Computed values

1. Si$_{42}$C$_{10}$O$_{64}$ model of amorphous silicon oxycarbide containing 9 at.% carbon and no hydrogen, reaction Si-C + H2S → Si-SH + H-C of one molecule with one Si-C bond, product, typical Si–C bond of 1.89 Å, attacked Si: 2 O, 2 C, leaving C: 4 Si at 82°/112°/120° to the bond: r2SCAN+rVV10 (remark: the glass is a bond-switching model) Si–C distance (attacked atom to leaving atom) 2.97 Å, Si–S_mol distance at the attacked Si 2.16 Å, distance d(S–H) between the molecule's S and the H being transferred 2.72 Å, distance between the leaving-group carbon and the transferring hydrogen 1.10 Å